Simulation summary

MgZnSe2 (space group R-3m) by GLLB-SC -> CBM effective mass 0.25 m_e
rock-salt SrSe by LDA -> CBM effective mass 0.37 m_e
wurtzite Si0.5Ge0.5 by GFN1-xTB (tight binding) -> CBM effective mass 0.26 m_e
CaO, +1.6% uniaxial strain along [111], other dimensions held by LDA -> CBM effective mass 0.55 m_e; vs lab value: unstrained CaO (phase not stated): electron mass = 0.5 m_e (700 K, Hall mobility)
GaBAs2 (space group R3m) by PBEsol (remark: doubtful: the gap is so narrow that the bands may be inverted) -> CBM effective mass 0.33 m_e
cubic BAs (space group F-43m), +2.4% biaxial strain in the (001) plane, other dimensions held by PBE+D3 -> CBM effective mass 0.31 m_e
Ga3BP4 (space group P-43m, no. 215) by PBE+D3 -> CBM effective mass 0.28 m_e
rock-salt BaS (space group Fm-3m), +1.5% biaxial strain in the (111) plane, other dimensions held by PBEsol -> CBM effective mass 0.43 m_e
B3 ZnO, at 15 GPa by RPBE -> CBM effective mass 0.14 m_e; vs lab value: ZnO (hexagonal, P63mc) at ambient pressure: electron mass = 0.27 m_e (300 K)
rock-salt BaTe (space group Fm-3m), -1% biaxial strain in the (110) plane by PBEsol (remark: doubtful) -> CBM effective mass 0.35 m_e
half-Heusler ZrCoSb by r2SCAN -> CBM effective mass 1.66 m_e
3R-CuRhO2 by PBEsol -> CBM effective mass 0.53 m_e
CsAu (space group Pm-3m), +2.4% biaxial strain in the (110) plane by TASK (remark: doubtful) -> CBM effective mass 0.29 m_e
ordered Ga0.5Al0.5N (space group I-42d, no. 122) by LDA -> CBM effective mass 0.25 m_e
rock-salt LiCl (space group Fm-3m), +3.6% biaxial strain in the (001) plane by LDA -> CBM effective mass 0.46 m_e
TiSiC2 (space group P-4m2, no. 115) by rSCAN -> CBM effective mass 0.52 m_e
vacancy-ordered double perovskite Cs2SnCl6, +1% biaxial strain in the (001) plane, other dimensions held by GLLB-SC -> CBM effective mass 0.75 m_e
PbCl2 (space group Fm-3m, no. 225), on the lattice of BaCl2 by LDA -> CBM effective mass 0.48 m_e
Na2HgS2 (space group I4/mmm, no. 139) by PBE -> CBM effective mass 0.34 m_e
zinc-blende GaAs (space group F-43m), +0.75% shear strain between [110] and [001] by PBE+D3 (remark: doubtful: the gap is so narrow that the bands may be inverted) -> CBM effective mass 0.02 m_e; vs lab value: unstrained GaAs (F-43m): electron mass = 0.07 m_e (300 K)
cuprite Cu2O, at 8 GPa by TPSS -> CBM effective mass 0.95 m_e; vs lab value: Cu2O (Pn-3m) at ambient pressure: electron mass = 0.99 m_e
ZnSiN2 (space group R3m, no. 160) by PBEsol -> CBM effective mass 0.23 m_e
zinc-blende CdTe (space group F-43m), -3% uniaxial strain along [001] by PBE -> CBM effective mass 0.05 m_e; vs lab value: unstrained CdTe (zincblende, F-43m): electron mass = 0.1 m_e
CsBiSe2 (space group R-3m, no. 166) by vdW-DF-C09 -> CBM effective mass 0.17 m_e
ordered Sc0.5Ga0.5YN2 (space group R-3m, no. 166) by PBEsol -> CBM effective mass 0.31 m_e
Nb4Fe3RuSb4 (space group P-43m, no. 215) by PBEsol -> CBM effective mass 0.30 m_e
InAlN2 (space group Pmc21) by PBEsol -> CBM effective mass 0.17 m_e
clausthalite (PbSe), +0.75% biaxial strain in the (001) plane by r2SCAN -> CBM effective mass 0.15 m_e; vs lab value: unstrained PbSe (Fm-3m): electron mass = 0.07 m_e (300 K)
ordered Mg0.5Hg0.5S (space group P-4m2, no. 115), -2% uniaxial strain along [001] by revPBE -> CBM effective mass 0.17 m_e
ordered CdS0.5Se0.5 (space group P-4m2, no. 115), +1% uniaxial strain along [001] by GLLB-SC -> CBM effective mass 0.13 m_e
w-BN (space group P6_3mc, no. 186), +2.25% shear strain between [11-20] and [0001] by AM05 -> CBM effective mass 0.41 m_e
Ba3MgS4 (space group Pm-3m, no. 221) by PBE -> CBM effective mass 0.17 m_e